Calculated properties

| formula | space group | theory | atomic volume [Å3/atom] |
|---|---|---|---|
| KLiGeF6 | P63mc, hexagonal | HSEsol | 13.7 |